Calculated properties

formula; case; theory; remark; activation energy E_a (reference: reactants adsorbed separately) [eV]
the reaction CHCHCH2O* + O* → CCHCH2O* + OH* on Co(0001); -; rev-vdW-DF2; this method missed its lab check; 0.98
the reaction CH3CH2C(O)CCCHCHCH* + O* → CH3CH2C(O)CCCHCHC* + OH* on Mo(321); -; rev-vdW-DF2; this method missed its lab check; 1.39
CHC(O)O* + O* → CC(O)O* + OH* on Ru(101̄5); -; RPBE//rev-vdW-DF2; -; 1.65
reaction TaBr₅* + SiH₃* → TaBr₄* + SiH₃Br* on the Si-terminated TaSi₂(101̄2) surface; -; optB88-vdW//rev-vdW-DF2; "the same calculation in rev-vdW-DF2 missed its lab check; a lower path, on which other bonds change too, may exist; the barrier may be far too high, as the path may not begin at the reactant's lowest pose; only an estimate, as no saddle converged"; 1.57
reaction MoO₂Br₂* + SiH₃* → MoO₂Br* + SiH₃Br* on the Si-terminated tetragonal MoSi₂(112) surface; -; optB88-vdW//rev-vdW-DF2; the same calculation in rev-vdW-DF2 missed its lab check; 1.06
reaction Si₃H₈* + Cl* → SiH₃SiH₂SiH₂* + HCl* on Ru/Si-terminated CsCl-type RuSi(110); -; optB88-vdW//rev-vdW-DF2; "the same calculation in rev-vdW-DF2 missed its lab check; an adsorbate has partly split"; 1.19
Ir(CH₂CHCH₂)* + O* → Ir(CH₂CCH₂)* + OH* on Ir(111); -; RPBE//rev-vdW-DF2; -; 2.26
the reaction Cu(acac)2* + O* → Cu(CH3C(O)CHC(CH2)O)(acac)* + OH* on Cu(111); acac: acetylacetonate; r2SCAN+rVV10//rev-vdW-DF2; "the same calculation in rev-vdW-DF2 missed its lab check; the barrier may be too low, as DFT didn't follow the whole path; a lower minimum lies just before the saddle"; 0.38
reaction Rh(EtCp)(cod)* + O* → Rh(cod)* + cyclo[C(CH2CH3)(O)CHCHCHCH]* on Rh(111); cod: 1,5-cyclooctadiene; RPBE//rev-vdW-DF2; "the path may rise further; only an estimate, as no saddle converged"; 0.68
step in which adsorbed Al(CH₃)₂ and adsorbed ScCl₃ react to give adsorbed Al(CH₃)₂Cl and adsorbed ScCl₂ on Al/Sc-terminated Al₃Sc(111); -; r2SCAN+rVV10//rev-vdW-DF2; "the same calculation in rev-vdW-DF2 missed its lab check; the saddle is only one stage's, and another may be higher; DFT didn't follow the whole path"; 1.11
reaction TiF4* + Si* → TiF3* + SiF* on Si-terminated C54-TiSi2(111); -; optB88-vdW//rev-vdW-DF2; "the same calculation in rev-vdW-DF2 missed its lab check; the surface itself rearranges; the saddle is only one stage's, and another may be higher; DFT didn't follow the whole path"; 0.40
CHC* + O* → C2* + OH* on Pt(111); -; r2SCAN+rVV10//rev-vdW-DF2; the same calculation in rev-vdW-DF2 missed its lab check; 1.63
H₂O* + I* → HI* + OH* on Si-terminated tetragonal WSi₂(112); -; r2SCAN+rVV10//rev-vdW-DF2; "the same calculation in rev-vdW-DF2 missed its lab check; a lower minimum lies just before the saddle; the top lies below the separated reactants or products"; 0.38
CH₃CH* + O* → CH₂CH* + OH* on Ni(111); -; optB88-vdW//rev-vdW-DF2; the same calculation in rev-vdW-DF2 missed its lab check; 1.32
step Al(CH₃)(ad) + H(ad) → Al(ad) + CH₄(ad) on the Al termination of RuAl(100); -; optB88-vdW//rev-vdW-DF2; "the same calculation in rev-vdW-DF2 missed its lab check; a lower minimum lies just before the saddle"; 1.51
MoCl* + H* → Mo* + HCl* on the silicon-terminated (110) surface of Mo₃Si; -; RPBE//rev-vdW-DF2; the top lies below the separated reactants or products; 1.71